Ti47In16Sn (space group Cm)
functional: DFT (r2SCAN)
remark: the magnetic order is undecided
highest magnetic moment on any atom: 1.03 μ_B
μ_0M_s: 0.02 T
abs((N_↑ − N_↓)/(N_↑ + N_↓)) at E_F: 4 %